Simulation summary

| Formula | Symmetry | Case | Functional | Remark | Result |
|---|---|---|---|---|---|
| TiSSe | - | freestanding sheet | DFT-LDA | doubtful | workfunction 5.64 eV |
| AlTiLa$_3$S$_7$ | P6$_3$, No. 173 | Sn$_\text{Al}$ defect, on 1 of 4 sublattice sites | PBEsol+DMFT | - | largest long-lived d-shell local moment in the paramagnetic state 1.605 Bohr magnetons; instantaneous d-shell moment (maximum over sites) 2.016 Bohr magnetons |
| SrSbAsO$_6$ | P312, No. 149 | - | r²SCAN+rVV10 | - | formation energy -2.05 eV atom⁻¹ |
| (100)-oriented VHfO$_4$ surface | C2/m, No. 12 | 18.1 Å thick film | r²SCAN+rVV10 | - | ionization potential 5.01 eV |
| (100)-oriented MnCaSb$_2$ surface | P4/nmm, No. 129 | 6.4 Å thick film | mBEEF | not the ground state | average DOS within approximately ±0.2 eV of the Fermi level 0.511 states/eV per atom; electron spin polarization in an energy window around E$_F$ 38.79 %; largest on-site spin moment 3.119 Bohr magnetons |
| Rh$_7$Ti | Fm-3m, No. 225 | Rh$_\text{Ti}$ (q = 0) defect, 32-atom supercell | DFT (PBEsol) | - | average DOS within approximately ±0.4 eV of the Fermi level 1.094 states/eV per atom |
| (11-20)-oriented LaNa$_3$Cl$_6$ surface | R-3, No. 148 | 3.5 Å thick film | r2SCAN meta-GGA | - | ionization potential 7.44 eV |
| GaSF | Pnnm | sheet, 3 layers | rVV10 | doubtful | hole conductivity effective mass (directional harmonic mean) 3.759 m₀ |